compound; space group; system; method; remark; result
SiO₂ on Si(001), model 2; -; Si dangling bond (backed by three Si, a model of the Pb1 centre) near the interface, 1.1 Å into the Si from interface 2, total charge 0, reaction: Si• + HF → Si-F + H; DFT (r2SCAN); "one path at one site in one model; the released atom ends up bonded, not free; an end point may not be fully relaxed; not checked against measurements"; "energy of the initial state relative to the neutral dangling bond alone and HF in the gas -0.16 eV; energy of the transition state relative to the neutral dangling bond alone and HF in the gas 1.13 eV"
α-cristobalite SiO₂(101) with 4.9 Q³ silanols/nm²; -; "N atom (in C7H17HfN2O2; bonded to 2 C and Hf; one of 2 alike) of the adsorbed product of the step O-Hf(NEtMe)3* + HCOOH → O-Hf(NEtMe)2(O2CH)* + HNEtMe (earlier: Hf(NEtMe)4 binds at O-H and loses NEtMe as HNEtMe), at a coverage of 0.61/nm²"; PBEsol ΔSCF on r2SCAN+rVV10 geometries; "its lab check passed, but had no case like this; the product may have lower forms"; core-level N 1s binding energy (from the vacuum level of the adsorbate-free surface, calibrated to one measured line) 403.48 eV
S-adsorbed Rh(111) (θ = 16.1 S/nm², initially adsorbate-free surface); -; reaction S(g) → S(surface), cell area 0.75 nm²; RPBE//r2SCAN+rVV10; "r2SCAN+rVV10 missed its lab check; a rebuilt layer, which a real surface needn't reach; r2SCAN+rVV10's magnetism here may be an artefact"; mean reaction energy (from zero up to this coverage) -3.78 eV
bond cleavage in NH₃* yielding NH₂* and H* on the (110) facet of Mo after preadsorption of 2.3 C5H4Et per nm²; -; A = 1.75 nm²; optB88-vdW//rev-vdW-DF2; not checked against measurements; reaction energy (each species adsorbed separately) -1.07 eV
free-standing (010) slab of polar orthorhombic (Pca21) ZrO₂ with 6 cation layers; -; polar axis c, 2×1 cell, bare, doped with 2 N for O and 1 O vacancy per 54 Å² cell, dopants in the second cation layer; one-shot HSE06 on r2SCAN+rVV10 orbitals and geometries; "not checked against measurements; the doped film is only metastable"; solution energy (taking up NH3 and giving off H2O) 2.418 eV per N
AgCl(100); -; reaction Ag(DME)* + Cl* → Ag vacancy + AgCl(DME)(g) (DME = 1,2-dimethoxyethane) at a top Ag atom (originally bonded to 4 Cl), 1.81 nm² cell; r2SCAN+rVV10; "not checked against measurements; the whole slab distorted, so it may not be the real surface"; desorption energy of the etch product 2.67 eV
pristine copper (111) substrate; -; "surface Cu atom (bonded to H and 9 Cu, and to Al of the adsorbate; 0.1 Å above the adsorbate-free surface's top heavy atom; one of 2 alike) beside intact adsorbed AlH3(NEtMe2), at a coverage of 1.14/nm²"; r2SCAN on r2SCAN+rVV10 geometries; at best metastable, as a reacted form is lower; "Bader charge of Cu (ground state) -0.09 e; Bader charge of Cu (with the core hole, counting its charge) 0.45 e"
Mo3Si; Pm-3n; S trapped at a vacancy of Si, S next to 12 Mo; PBEsol on rescaled r2SCAN geometries; not checked against measurements; "binding energy of interstitial S to the vacancy (positive if they attract, without zero-point energy) 6.98 eV; binding energy of interstitial S to the vacancy (positive if they attract, with zero-point energy from r2SCAN) 7.02 eV"
molybdenum carbide (Mo₂C); No. 60; fluorine trapped by the molybdenum vacancy, F coordinated by 3 Mo and 1 C; DFT (r2SCAN); -; "vibrational energy ħω of F in the fixed host (lowest of three modes) 30 meV; vibrational energy ħω of F in the fixed host (middle of three modes) 35 meV; vibrational energy ħω of F in the fixed host (highest of three modes) 57 meV"
aqueous Si-N scission with HF₂⁻ as the etching species (SiF₃-NHBH₂ cluster for SiBN); -; associative pathway, 3 additional explicit waters, etchant concentration 1 mol/L; r2SCAN-D4/SMD//B3LYP-D4; this method missed its lab check; "Gibbs energy of the reactant complex relative to the separated reactants (25 °C) 18.5 kJ/mol; Gibbs energy of the first intermediate relative to the separated reactants (adduct, 25 °C) -24.7 kJ/mol; Gibbs energy of the second intermediate relative to the separated reactants (adduct, 25 °C) 23.7 kJ/mol; Gibbs energy of the product complex relative to the separated reactants (25 °C) -100.1 kJ/mol"
Ag at the coincidence boundary between Cu (111) and Mo (110); -; one solute atom per 1.11 nm², with Mo strained 0.3% and -1.7% to fit a 10:8 surface-cell match at 5.3° rotation; DFT (r2SCAN); "not checked against measurements; an idealized interface, with no sites tried inside the Mo"; segregation energy from a substitutional site in bulk Cu (negative if bound) (most stable site) -0.08 eV
Ru(C6H6)(chd) adsorbed on Al-terminated RuAl(100) precovered with 1.2 chd per nm²; -; 1.61 nm² cell, chd: 1,3-cyclohexadiene; optB88-vdW//rev-vdW-DF2; the same calculation in rev-vdW-DF2 missed its lab check on clean surfaces; "adsorption energy (negative if bound) -0.94 eV; change in adsorption energy from the clean surface (positive if weaker) -0.19 eV"
interstitial H near SiO₂ on polar Al₀.₂₅Ga₀.₇₅N faces; -; 3.6 Å on the a-SiO₂ side of interface 1, Al₀.₂₅Ga₀.₇₅N(0001) metal face, +1 state bonded to 1 O, -1 state bonded to 1 Si; HISS; "one site in one model; the defect moves or rebonds away from this site; not converged with the cell's size; its depth differs with its charge; the same calculation in HSE06 missed its lab check"; effective correlation energy U (charge 0) -2.93 eV
initially bare β-Si3N4(10-10), after adsorbing 0.8 HBr per nm²; -; reaction HBr(g) → HBr(surface, split or whole), 1.32 nm² cell; rev-vdW-DF2//r2SCAN+rVV10; "not checked against measurements; a rebuilt layer, which a real surface needn't reach"; mean reaction energy (from zero up to this coverage) -3.93 eV
4H-SiC; -; Nb_Si defect, charge-state-specific ground-state geometry; DD-r2SCAN; not checked against measurements; "lowest principal value of the elastic dipole (positive if it expands the crystal) (charge +1, Fermi level at the valence band top) 3.8 eV; middle principal value of the elastic dipole (positive if it expands the crystal) (charge +1, Fermi level at the valence band top) 13.8 eV; highest principal value of the elastic dipole (positive if it expands the crystal) (charge +1, Fermi level at the valence band top) 13.8 eV"
indium aluminum nitride (InAl₇N₈); No. 8; Ce_Al defect, ordered compound, not a random alloy, Wyckoff site 2a, 4 × N at d_avg = 1.91 Å, Δμi = 0 for every element i (relative to the pure element); hybrid DFT (HSE06); "a hybrid suits this metal reservoir poorly; not checked against measurements"; "formation energy with Fermi level in mid gap 1.37 eV; most stable charge with Fermi level in mid gap 0.00 e; formation energy with Fermi level at valence band top (charge +1) -0.88 eV; formation energy with Fermi level at valence band top (charge 0) 1.37 eV"
polar orthorhombic HfO₂; No. 29; C_O defect, O site type: 4 × Hf at mean 2.18 Å, spin polarization 0 μB at q = +2 and 1 μB at q = +1, metastable minimum used for q = +1; DFT (r2SCAN); "it has rearranged away from the named sites; such values missed their lab check"; "relaxation energy (charge +2, from the geometry of charge +1) 1.11 eV; Huang Rhys factor (charge +2, from the geometry of charge +1) 37; effective phonon energy (charge +2, along the +2/+1 configuration coordinate) 24 meV; relaxation energy (charge +1, from the geometry of charge +2) 1.01 eV; Huang Rhys factor (charge +1, from the geometry of charge +2) 33; effective phonon energy (charge +1, along the +2/+1 configuration coordinate) 25 meV"
Pca2₁ HfO₂ with 6.25% Y on cation sites and compensating vacancies on 1.56% of O sites, dopants filling adjacent cation planes perpendicular to the b axis in turn; -; Hf₃₀Y₂O₆₃ supercell, cell shape and volume relaxed to zero stress; hybrid DFT (HSE06); not checked against measurements; calculated band gap (counting any defect levels) 5.1 eV
fluorine–nitrogen-vacancy complex in the vicinity of the Si(001)–Si₃N₄ interface; -; within non-crystalline Si₃N₄, 0.3 Å from interface no. 1; DFT (r2SCAN); "one site in one model; the carrier is trapped on other atoms nearby; the defect moves or rebonds away from this site; includes a wider rearrangement of the stack; not checked against measurements"; binding energy (positive if bound) relative to a free F atom (Fermi level at the VBM of Si) 7.34 eV
protolysis reaction HfF₄(g) + CH₃CH(CH₃)OH(g) → Hf(CH₃CH(CH₃)O)F₃(g) + HF(g); -; -; ωB97X-D3(BJ); -; "Hf-O distance (new bond in the first product) 1.90 Å; Hf-O Mayer bond order (new bond in the first product) 1.07; Hirshfeld charge on the Hf in the first product 0.98 e; H-F distance (new bond in the second product) 0.93 Å; H-F Mayer bond order (new bond in the second product) 0.97"
Si(100)-(2×1) with one Si–OH and one Si–H on every dimer (same-side OH ordering along the row); -; reaction O-H* + Ta(NMe2)5 → O-Ta(NMe2)4* + HNMe2 (first ligand exchange), simulation cell of area 1.18 nm²; HSE06-D3(BJ)//r2SCAN+rVV10; not checked against measurements; "adsorption energy before reaction (negative if bound) -0.93 eV; reaction energy (from the separated reactants to the separated products) -1.47 eV; reaction energy (from the separated reactants to the separated products, at the best site found) -1.80 eV; reaction energy (from the separated reactants to the adsorbed products, before desorption) -2.33 eV; desorption energy of the gaseous product 0.85 eV"
zirconium nitride (ZrN); No. 225; bromine trapped by the nitrogen vacancy, Br coordinated by 6 Zr and 12 N, vacancy formation energy included, Br from HBr releasing H₂, removed N referenced to elemental N; PBEsol on rescaled r2SCAN geometries; not checked against measurements; "solution energy (without zero-point energy) 6.64 eV; solution energy (with zero-point energy from r2SCAN) 6.66 eV"
amorphous Ga-Zn oxide (Ga:Zn = 5:1); -; "Ga atom (neighbours O at 1.83, 1.84, 1.84 and 1.92 Å; nearest metal Ga at 2.81 Å; 3.63 Å from the defect) at interstitial H (charge +1; as a hydroxyl; nearest metals Ga at 2.3 Å, Ga at 2.4 Å, Ga at 2.7 Å, Ga at 2.9 Å and Ga at 3.0 Å)"; r2SCAN ΔSCF; "not checked against measurements; a learned potential made the glass; without the cell's charged background, about 0.2 eV higher per unit of positive charge"; core-level Ga 2p binding-energy shift (relative to its element's mean in the defect-free film) -0.23 eV
aqueous oxidation of the Si-H bond of Si(OH)-H on an edge of a ten-atom cage cut from silicon and capped with H, as on a (100) face (a cluster model of silicon) by H2O2 with F⁻; -; +3 explicit H2O, [preassociated etchant] = 1 M, stepwise oxidation; ωB97M-V/C-PCM//B3LYP-D4; this method missed its lab check; "Gibbs energy barrier at 25 °C (largest rise from the reactants or any minimum reached first) 86.6 kJ/mol; log10 of the Eyring rate per bond in s⁻¹ (25 °C, 1 mol/L of preassociated etchant) -2.4"